Hf$_2$Mo$_3$Nb [No. 166], +1% biaxial strain in the (0001) plane / PET-MAD-S 1.6 (machine-learned potential) / strain energy E$_s$ 3.652 meV/atom / ⟨σ$_∥$⟩ (tension positive) 3.108 GPa
Cl$_4$K$_2$Pb [No. 12], +1.6% biaxial strain in the (001) plane / DFT-r2SCAN / strain energy E$_s$ 1.041 meV/atom / ⟨σ$_∥$⟩ (tension positive) 0.435 GPa
C$_2$SiV [No. 156], -1% uniaxial strain along [11-20] / MACE-MPA-0 (machine-learned potential) / strain energy E$_s$ 0.790 meV/atom / uniaxial stress σ (positive in tension) -2.272 GPa
ordered BaSi$_{0.25}$Ge$_{0.75}$ [No. 8], -1.6% uniaxial strain along [010] / MACE-MPA-0 (machine-learned potential) / strain energy E$_s$ 1.226 meV/atom / uniaxial stress σ (positive in tension) -0.753 GPa
ordered CaHf$_{0.5}$Ti$_{0.5}$O$_3$ [No. 87], +1.6% uniaxial strain along [100] / PBEsol+U / strain energy E$_s$ 2.033 meV/atom / uniaxial stress σ (positive in tension) 3.374 GPa
MnFe2Pt2Pd5 [P4mm], -1.6% biaxial strain in the (001) plane / DFT-PBEsol (remark: doubtful) / strain energy E$_s$ 6.011 meV/atom
alpha-Mg$_2$O$_7$V$_2$, -1% uniaxial strain along [010] / DFT (LDA) / strain energy E$_s$ 0.525 meV/atom / uniaxial stress σ (positive in tension) -1.408 GPa
La2YBiTe2 [Imm2], -1.2% uniaxial strain along [001] / PET-OMat-S (machine-learned potential) / strain energy E$_s$ 0.514 meV/atom / uniaxial stress σ (positive in tension) -0.424 GPa
Ge2N2O [Cmc21], -0.75% uniaxial strain along [100] / DFT-r2SCAN / strain energy E$_s$ 0.394 meV/atom / uniaxial stress σ (positive in tension) -1.290 GPa
anti-CdCl2-type Cs$_2$O, +3% biaxial strain in the (0001) plane, other dimensions held / DFT (LDA) / strain energy E$_s$ 6.790 meV/atom / ⟨σ$_∥$⟩ (tension positive) 1.087 GPa
ordered Mg$_{0.25}$Cd$_{0.75}$Se$_{0.75}$Te$_{0.25}$ [No. 25], +1% biaxial strain in the (001) plane, other dimensions held / PET-OMAD-S (machine-learned potential) / strain energy E$_s$ 1.994 meV/atom / ⟨σ$_∥$⟩ (tension positive) 1.357 GPa
Al$_2$Ga$_4$PSb$_5$ [No. 156], +2.25% uniaxial strain along [1-100] / SevenNet-0 (machine-learned potential) / strain energy E$_s$ 2.195 meV/atom / uniaxial stress σ (positive in tension) 1.100 GPa